TiV2RuN4 [P-3m1] was studied in r²SCAN, where its intrinsic resistivity at 300 K equals 43.3 micro-ohm cm. Within r²SCAN, BaCdAl2Si [Imm2] is found to have an intrinsic resistivity at 300 K of 37.7 micro-ohm cm. Within GGA-PBEsol, Ba2AuO4 [I4/mmm, no. 139] is found to have an intrinsic resistivity at 300 K of 43.2 micro-ohm cm. YHfN2 [R-3m] was studied in r²SCAN, where its intrinsic resistivity at 300 K equals 12.3 micro-ohm cm.